r²SCAN run on Cs2CeCl6 (cesium hexachlorocerate(IV)) in P-3m1, (0001) surface plane, film thickness 6.0 Å finished: surface energy = 0.08 J/m²
PBEsol run on Nb2Ni3Si in P63/mmc, (10-10) surface, 12.5 Å film finished: surface energy = 2.72 J/m²
PET-OMat-S (machine-learned potential) run on CsTl4I5(010) surface in Immm, film thickness 10.6 Å finished: surface energy = 0.05 J/m²
SevenNet-l3i5 (machine-learned potential) run on Co2PdNi4 in R3m, (11-20) surface, 5.0 Å film finished: surface energy = 2.10 J/m²
LDA run on MoCrC(11-20) surface in P3m1, film thickness 7.3 Å (remark: doubtful: it includes the strain energy of another functional's geometry) finished: surface energy = 3.63 J/m²
HSE06 run on TlI3 (thallium triiodide) in Pnma, (010) surface plane, film thickness 12.4 Å finished: surface energy = 0.03 J/m²
HSE06 run on LaY2Cu in P4/mmm, (110) surface, 9.9 Å film (remark: doubtful: it includes the strain energy of another functional's geometry) finished: surface energy = 0.84 J/m²
HISS run on Nb4W5(100) surface in I4/mmm, film thickness 4.8 Å (remark: doubtful: it includes the strain energy of another functional's geometry) finished: surface energy = 4.24 J/m²
r2SCAN+rVV10 run on Sc2HfNiCu2Al3(010) surface in Amm2, film thickness 17.9 Å finished: surface energy = 2.07 J/m²
r²SCAN run on Hf6GaBi2 in P-62m, (10-10) surface, 13.1 Å film finished: surface energy = 1.43 J/m²
SOGGA run on Pt2AuTe3 in P-3m1, (0001) surface, 15.3 Å film (remark: doubtful: it includes the strain energy of another functional's geometry) finished: surface energy = 0.37 J/m²
PET-MAD-S 1.6 (machine-learned potential) run on FrLiMgTe2(100) surface in I-4m2, film thickness 13.9 Å finished: surface energy = 0.40 J/m²